First-principles data

Task: estimate the HSE06 on r²SCAN geometries result for β-Ga2O3 (C2/m) with W on 8.33% of the Ga sites (3.2×10²¹ cm⁻³) (periodic array of neutral dopants, site beside 6 O, at the undoped r2SCAN lattice, site symmetry m, no spin-orbit coupling) (remark: not checked against measurements).
Answer: mean energy of the minority-spin W d level in the conduction band (above the valence band edge) 7.47 eV, bottom of the minority-spin W d level in the conduction band (above the valence band edge) 7.06 eV, top of the minority-spin W d level in the conduction band (above the valence band edge) 7.90 eV, electron occupancy of the spin-down (minority) W d level in the conduction band 0.0 % and share on W of the minority-spin W d level in the conduction band 63 %

Q: What does r²SCAN give for InGaZnO$_{4}$ (R3m) containing 3.1×10²¹ cm⁻³ of W_Zn defects (25% of Zn sites) (Ga/Zn layer-ordered crystal, periodic neutral dopants on C$_{s}$ sites, pristine r2SCAN cell, no SOC) (remark: not checked against measurements; another form is close in energy, and other methods may prefer it; its carriers are neither clearly free nor bound; the valence band edge is ill-defined)?
A: The mean energy of the minority-spin W d level in the conduction band (above the valence band edge) is 4.97 eV, the bottom of the minority-spin W d level in the conduction band (above the valence band edge) is 4.22 eV, the top of the minority-spin W d level in the conduction band (above the valence band edge) is 5.59 eV, the electron occupancy of the spin-down (minority) W d level in the conduction band is 0.0 % and the share on W of the minority-spin W d level in the conduction band is 56 %.

Q: What does TASK on r²SCAN geometries give for SnO$_{2}$ (P42/mnm) at a substitutional W doping level of 8.6×10²⁰/cm³ (3.12% of Sn positions) (neutral dopants in a periodic supercell, undoped r2SCAN lattice parameters, without SOC) (remark: not checked against measurements; dopant states pin the Fermi level, so the carrier count is an estimate)?
A: The mean energy of the minority-spin W d level in the conduction band (above the valence band edge) is 4.64 eV, the bottom of the minority-spin W d level in the conduction band (above the valence band edge) is 4.30 eV, the top of the minority-spin W d level in the conduction band (above the valence band edge) is 4.93 eV, the electron occupancy of the spin-down (minority) W d level in the conduction band is 0.0 % and the share on W of the minority-spin W d level in the conduction band is 67 %.